{"compound": "TaBiBa2O6", "space_group": "C2/m", "system": "-3% strain applied along the [010] axis", "method": "GLLB-SC", "remark": "doubtful", "hole eff. mass (directional harmonic avg.) [m₀]": 0.481}
{"compound": "Pb4CdS5", "space_group": "I4/mmm", "method": "GGA-PBEsol", "hole eff. mass (directional harmonic avg.) [m₀]": 0.200}
{"compound": "BiInRb2Cl6", "space_group": "R3", "method": "GGA-PBEsol", "hole eff. mass (directional harmonic avg.) [m₀]": 0.290}
{"compound": "Zn3NaKO4", "space_group": "Cm", "system": "+2.25% biaxial strain parallel to (001)", "method": "GGA-PBEsol", "remark": "doubtful", "hole eff. mass (directional harmonic avg.) [m₀]": 1.076}
{"compound": "Pb4Se3Te", "system": "sheet", "method": "GGA-PBEsol", "remark": "doubtful", "hole eff. mass (directional harmonic avg.) [m₀]": 0.111}
{"compound": "PbSnMgTe3", "space_group": "C2/c", "system": "C2 order with 71% unlike pairs", "method": "r²SCAN", "hole eff. mass (directional harmonic avg.) [m₀]": 0.115}
{"compound": "Cd5Hg3S8", "space_group": "P3m1", "method": "GLLB-SC", "hole eff. mass (directional harmonic avg.) [m₀]": 0.345}
{"compound": "Al3VO7", "space_group": "R3m", "system": "on the lattice of Ga3VO7", "method": "r²SCAN", "hole eff. mass (directional harmonic avg.) [m₀]": 2.307}
{"compound": "beta-oxygen (O)", "system": "+2% biaxial strain parallel to (0001)", "method": "r2SCAN+D3(BJ)", "remark": "doubtful", "hole eff. mass (directional harmonic avg.) [m₀]": 4.935}
{"compound": "NaKPH", "space_group": "P3m1", "system": "+3% strain applied along the [11-20] axis", "method": "AM05", "hole eff. mass (directional harmonic avg.) [m₀]": 1.147, "strain energy [meV/atom]": 2.383, "longitudinal stress in uniaxial tension (+) or compression (−) [GPa]": 1.037}
{"compound": "C3H6WN2O6", "space_group": "P21/m", "method": "r²SCAN", "hole eff. mass (directional harmonic avg.) [m₀]": 6.649}
{"compound": "BeHgZn2Se4", "space_group": "R3m", "method": "GGA-PBEsol", "hole eff. mass (directional harmonic avg.) [m₀]": 0.182}